Calculated properties

At the one-shot HSE06 on r²SCAN+rVV10 orbitals and geometries level, an unsupported (011) nanosheet comprising 8 cationic layers of orthorhombic Pca21-Hf0.5Zr0.5O2 (polar axis c, Hf and Zr in alternate planes, with 3 HCl taken up on each face per 37 Å² cell) (remark: not checked against measurements; includes the effect of the field from its faces' net charge; it may have no barrier to the lower form; only metastable) shows a surface excess energy per unit area relative to the parent crystal and gaseous HCl at 0 K, averaged over both sides of 0.144 J m-2 and an energy above the monoclinic bulk (space group P21/c), with HCl referenced to the free molecule at 0 K of 108.3 meV per cation.

According to PBEsol on r²SCAN+rVV10 geometries, an unsupported (111) nanosheet comprising 5 cationic layers of orthorhombic Pca21-HfO2 (polar axis c, at -3% biaxial strain, bare, faces named by its polarization as cut) (remark: not checked against measurements; the film left that phase as it relaxed, and what it became depends on the search) has a slab excess energy over the equally strained bulk, divided by the combined area of both faces of 1.129 J m-2, a relative energy (unstrained monoclinic P21/c bulk taken as zero) of 441.1 meV per cation and a vacuum level step across the film (positive-polarization side minus negative-polarization side) of -0.01 eV.

At the PBEsol on r²SCAN+rVV10 geometries level, an unsupported (011) nanosheet comprising 8 cationic layers of orthorhombic Pca21-ZrO2 (polar axis c, with 1 × (O²⁻ added on the positive face and O²⁻ taken off on the negative face) per 38 Å² cell) (remark: not checked against measurements; includes the effect of the field from its faces' net charge; it may have no barrier to the lower form; only metastable) shows a slab energy in excess of the bulk crystal divided by the total area of both surfaces of 1.591 J m-2 and a ΔE vs. bulk monoclinic (P21/c) of 521.9 meV per cation.